Co_4 cluster on the hydroxylated (-111) surface of monoclinic HfO2 with 2.3 nm⁻² terminal OH and 2.3 nm⁻² bridging OH (minimum-energy configuration found, non-reacted with the surface) was studied in PBEsol (remark: the same calculation in r2SCAN+rVV10 missed its lab check; rests on an intact structure that is metastable against reacting with the surface), where its E_(N−1) + E1 − EN (adsorbed clusters and isolated adatom) equals 1.21 eV.

Within DD-r2SCAN, the N_{P}–V_{P} complex in indium phosphide (InP) (ground-state structure at each charge state q) is found to have a relaxation volume (charge state -1, electron reservoir at the VBM) of -48.0 Å³, a defect relaxation volume in charge state -1 at EF = E_CBM of -62.0 Å³, a min. slope of formation energy vs. (001) biaxial tensile strain across orientational variants of the defect, q = -1, EF = VBM of 104 meV/%, a (dE_f/dε_∥)_max over orientations, (001) biaxial strain, tension positive, q = -1, EF = E_VBM of 354 meV/%, a strain derivative of the defect formation energy for uniaxial stress along [110] (tensile strain positive), charge state -1, EF at the VBM, minimum over defect orientations of 44 meV/% and a maximum strain derivative of the defect formation energy over orientations, uniaxial tension along [110], charge state -1, Fermi level at the VBM of 177 meV/%.

a freestanding (100)-oriented antipolar Pbca Hf0.5Zr0.5O2 thin film with a thickness of 6 cation layers (orientation given in the axes of a 10.0 × 5.2 × 5.1 Å cell, Hf planes alternating with Zr planes, 2 HCl per surface, in-plane cell area 27 Å²) was studied in PBEsol on r2SCAN+rVV10 geometries (remark: not checked against measurements), where its surface formation energy (mean of both faces, relative to the crystal and free HCl at 0 K) equals -0.26 J m⁻², its energy with respect to the bulk monoclinic (P21/c) phase and isolated HCl at 0 K equals -29.9 meV per cation and its E_rel of the parent crystal (reference: bulk monoclinic P21/c) equals 40.9 meV per cation.

Within DD-RSH-CAM, Pd on Ta's site in Ta3N5 (space group Cmcm) (on the 4c site with 6 N neighbours at a mean 2.08 Å) (remark: less sure for a partly filled d or f shell) is found to have a transition level (−2/+3) above Ev of 1.50 eV and a transition level (−2/+3) below Ec of 0.81 eV.

Within r2SCAN, an O atom (bonded to 2 In and 2 Ga; 2.42 Å from the defect) at an O vacancy (charge +2; the missing O was bonded to 2 Ga and 2 Zn; nearest metals Ga at 2.1 Å, Zn at 2.2 Å, Zn at 2.5 Å, Ga at 2.6 Å and Ga at 3.4 Å) in amorphous multicomponent oxide with In, Ga and Zn cations in a mole ratio of 1:2:1 (remark: such values missed their lab check; a learned potential made the glass) is found to have a C_Q(¹⁷O) of -3.48 MHz and an EFG tensor asymmetry of 0.86.

Ru diffusion along the Σ5 (001) twist grain boundary in fcc Ir was studied in RPBE (remark: the same calculation in r2SCAN missed its lab check; not relaxed in its magnetic state), where its energy of the segregated solute minus that at its most stable site in bulk Ir equals -0.04 eV.

Within r2SCAN, a Zn atom (bonded to 3 O and 1 H; to 4 O without the defect; 1.65 Å from the defect) at an O vacancy holding one H (charge -1; as H on metal; the missing O was bonded to 2 In and 1 Zn; nearest metals In at 1.8 Å, In at 1.9 Å, Zn at 2.2 Å, Ga at 3.3 Å and Zn at 3.5 Å) in a-InGaZnO4 (cooling rate 3 K/ps) (remark: such values missed their lab check; a learned potential made the glass; it may ionize in a larger cell; metals trap two of the electrons, and in HSE06 such forms are almost never as stable as charge +1; the sign means little, as η is near 1) is found to have a ⁶⁷Zn quadrupole coupling constant (C_Q) of -27.5 MHz and an EFG tensor asymmetry of 0.98.

Within ωB97M-V/SMD//B3LYP-D4 with no outer waters, the water-solvated [Hf(C6H4NO2)(OH)3(H2O)2] complex (capped octahedral, singlet, ligand bound by 1 carboxyl O and 1 ring N; ligand, in any protonation state: picolinate) is found to have a q_IAO(Hf) of 1.70 e, an intrinsic atomic orbital charge on the picolinate ligand of -0.51 e, a mean IAO charge of the aqua ligands of 0.18 e, an average OH ligand charge (IAO) of -0.51 e and a maximum hydrogen IAO charge of 0.435 e.

Within PBEsol ΔSCF on r2SCAN+rVV10 geometries, a C atom (bonded to 2 H, O and C) of intact adsorbed EtOH on pristine anatase TiO2(101) (coverage = 0.86/nm2) is found to have a BE(C 1s) relative to E_vac of the surface prior to adsorption (single-line experimental calibration) of 292.08 eV.

Within DD-r2SCAN, Tc_{Al} in aluminum nitride (AlN) (total spin moment of 1 μB in the +1 charge state and 0 μB in the 0 charge state) (remark: such barriers missed their lab check, and real ones can be far lower) is found to have a Marcus barrier height for electron trapping at the defect with charge +1 of 2.34 eV and a nonradiative hole capture barrier in the Marcus approximation, charge state 0 before capture of 2.48 eV.

An O atom (bonded to 3 In and 1 Ga; 2.75 Å from the defect) at interstitial H (charge -1; as a hydroxyl; nearest metals Ga at 2.5 Å, In at 2.7 Å, In at 2.9 Å, In at 2.9 Å and In at 2.9 Å) in amorphous multicomponent oxide with In, Ga and Zn cations in a mole ratio of 10:1:1 was studied in r2SCAN (remark: not checked against measurements; a learned potential made the glass; metals trap two of the electrons, and in HSE06 such forms are almost never as stable as charge +1; without the cell's charged background, about 0.2 eV higher per unit of positive charge; with the core hole its sign may differ), where its initial-state O 1s core-level binding energy shift relative to the O average in the defect-free film equals -0.08 eV and its initial-state O 1s core-level binding energy shift relative to the same atom in the defect-free structure equals -0.13 eV.

A C atom (in C7H9MgO3; bonded to H and 2 C; C-C 1.37 to 1.44 Å) of the adsorbed product of the step O-Mg(EtCp)* + O3 → O-Mg(EtCpO3)* (earlier: Mg(EtCp)2 binds at O-H and loses EtCp as EtCpH) on (101)-oriented α-cristobalite SiO2 with a single-silanol surface concentration of 4.9 × 10¹⁴ cm⁻² (coverage = 0.61/nm2) was studied in r2SCAN ΔSCF on r2SCAN+rVV10 geometries (remark: not checked against measurements; the product may have lower forms), where its core-level C 1s binding-energy shift (relative to C bonded to H, 2 C and Mg in gaseous Mg(EtCp)2, C-C 1.42 Å, C-Mg 2.32 Å) equals 0.41 eV, its initial-state part of the C 1s shift (relative to C bonded to H, 2 C and Mg in gaseous Mg(EtCp)2, C-C 1.42 Å, C-Mg 2.32 Å) equals 0.87 eV and its final-state (screening) part of the C 1s shift (relative to C bonded to H, 2 C and Mg in gaseous Mg(EtCp)2, C-C 1.42 Å, C-Mg 2.32 Å) equals -0.46 eV.

Within PBEsol ΔSCF on r2SCAN+rVV10 geometries, a surface Si atom (bonded to 3 Co and 3 Si, and to I of the adsorbate; 0.1 Å below the adsorbate-free surface's top heavy atom; one of 2 alike) beside reacted SiI4 (split into I2Si (on Co and Si) and 2 × I (on Co and Si)) on bare CoSi2(111), ending in a Si-Co-Si trilayer (coverage 0.91 per nm²) (remark: its lab check passed, but had no case like this; other products may be lower) is found to have a Si 2p3/2 core-level binding energy relative to EF (calibrated against one experimental peak) of 99.53 eV and a ΔBE(Si 2p3/2) vs. the substrate peak of -0.05 eV.

the aqueous reaction H2O2 + H16GeO2Si9 (SMILES O[Si]1(O)[SiH]2[SiH2][SiH]3[SiH2][SiH]([SiH2]2)[SiH2][GeH]1[SiH2]3) → H2O + H16GeO3Si9 (SMILES O[Si]1(O)[O][GeH]2[SiH2][SiH]3[SiH2][SiH]([SiH2][SiH]1[SiH2]3)[SiH2]2) (undissociated species, c = 1 mol/L, pure H2O as implicit solvent only) was studied in LC-ωPBE-D3(BJ)/SMD//B3LYP-D4 (remark: checked against only a few measurements), where its free energy of reaction ΔGr (T = 25 °C) equals -438.0 kJ/mol.

Within RPBE-D3//r2SCAN+rVV10, ZrCp(NMe2)3 adsorbed on Si(100)-(2×1), with one F on each dimer atom (coverage 0.85 per nm², reacted: split into ZrC9H17N2F (with F from the surface, on F) and C2H6N (on Si), 1 Zr-N bond opened) (remark: not checked against measurements; other products may be lower) is found to have a reactive adsorption energy E_ads vs. gas-phase adsorbate (more negative = stronger binding) of -1.43 eV.

Within HSE06 on r2SCAN+rVV10 geometries, HfS2 in space group P-3m1 doped to 1.7×10²¹ cm⁻³ with Nb on the Hf sublattice (11.1% of sites) (bulk layered material, ordered neutral dopants, lattice constants fixed at pristine r2SCAN+rVV10 values, SOC neglected) (remark: not checked against measurements; its carriers are neither clearly free nor bound) is found to have a calculated lowest maj.-spin in-gap IB mean energy, E − E_VBM of 1.07 eV, a calculated lowest majority-spin in-gap impurity band, lower edge relative to the valence band maximum of 1.00 eV, a calculated upper band edge of the lowest majority-channel dopant band within the bandgap, referenced to the VBM of 1.20 eV, an occupancy f of the lowest majority-spin impurity band (IB) in the gap of 76 %, a niobium share of the lowest majority-spin impurity-derived band in the band gap of 59 % and a share of the lowest majority-spin impurity band in the gap residing on Nb's neighboring atoms of 16 %.

The recoil ejection of MoO4 from the surface of monolayer of MoS2, then modified (S replaced by 2 O: 11.5 per nm²) (MoO4 incl. shared ligands, outward surface-normal recoil of 24.06 eV (one trajectory), 2 Mo-O, 3 O-Mo surface bonds, Mo 1.85 Å below the top atom, 1.40 nm² cell, 0 K) was studied in r2SCAN molecular dynamics, where its rise in potential energy 190.41 fs into the simulation equals 12.87 eV and its rise in potential energy 215.84 fs into the simulation equals 13.89 eV.

Within PW6B95-D3(BJ)//ωB97X-D3(BJ), the gas-phase abstraction Ti(CH3CH(CH3)O)4 + OH → Ti(CH3CH(CH2)O)(CH3CH(CH3)O)3 + H2O (remark: the same calculation in ωB97M-V missed its lab check on transition metals' reaction enthalpies) is found to have a reaction enthalpy ΔHr (298 K) of -58.2 kJ/mol.

substitutional Zr on the Rh site at the Σ3 (111)[1-10] symmetric tilt grain boundary of CsCl-type RhAl (replacing the least crowded rhodium atom, one solute atom for every 0.61 nm²) was studied in r2SCAN (remark: not checked against measurements), where its ΔE_seg from a substitutional site in bulk RhAl (negative = attractive) equals -2.45 eV.

Within HSE06 on r2SCAN geometries, an O atom (bonded to 2 Ga and 2 Zn; 2.74 Å from the defect) at an O vacancy holding one H (charge -1; as H on metal; the missing O was bonded to 3 Ga; nearest metals Ga at 1.5 Å, Ga at 1.7 Å, Ga at 2.1 Å, Zn at 3.6 Å and Ga at 3.6 Å) in a-Ga-Zn-O (cation ratio Ga:Zn = 2:1) (remark: such values missed their lab check; a learned potential made the glass; metals trap two of the electrons) is found to have a C_Q(¹⁷O) of 3.10 MHz.

Cl on O's site in amorphous In-Ga-Zn oxide (In:Ga:Zn = 1:1:2) (at an O site originally bonded to Zn at 1.93 Å, Zn at 2.01 Å, In at 2.08 Å, Zn at 2.11 Å) was studied in DD-PBE0 (remark: a learned potential made the glass; not checked against measurements; one site in one model; includes a lasting rearrangement of the glass), where its Fermi level, counted upwards from the conduction band minimum, at which the ion takes two electrons and parts into a neutral O vacancy and a distant ion (charge +1) equals -0.05 eV.

Within r2SCAN, an O atom (bonded to 2 In and 1 Ga; 3.66 Å from the defect) at interstitial H (charge -1; as a hydroxyl; nearest metals Ga at 2.3 Å, In at 2.7 Å, In at 2.8 Å, In at 2.9 Å and In at 3.1 Å) in a-In-Ga-O (cation ratio In:Ga = 3:1) (remark: such values missed their lab check; a learned potential made the glass; metals trap two of the electrons, and in HSE06 such forms are almost never as stable as charge +1; includes a lasting rearrangement of the glass) is found to have a C_Q(¹⁷O) of 5.39 MHz and an EFG tensor asymmetry of 0.86.

a N adatom on Ni(100) was studied in transition-state theory on r2SCAN+rVV10 with RPBE's prefactor (remark: this method missed its lab check on barriers), where its k_hop per path along the easiest direction (T = 25 °C) equals 1.4e-15 s⁻¹, its k_hop per path along the easiest direction (T = 100 °C) equals 4.9e-10 s⁻¹, its k_hop per path along the easiest direction (T = 250 °C) equals 0.0010 s⁻¹ and its k_hop per path along the easiest direction (T = 400 °C) equals 3.3 s⁻¹.

The Li_{Ga}–P_{N} complex in gallium nitride (GaN) (ground-state structure at each charge state q) was studied in r2SCAN (remark: not checked against measurements), where its relaxation volume (charge state -1, electron reservoir at the VBM) equals 11.6 Å³, its defect relaxation volume in charge state -1 at EF = E_CBM equals 5.9 Å³, its dΔE_f/dε for (001) in-plane biaxial strain (positive in tension), q = -1, εF = 0 at the VBM equals -288 meV/% and its first derivative of the defect formation energy with respect to tensile strain, [100] uniaxial stress, q = -1, Fermi level pinned at the top of the valence band equals -97 meV/%.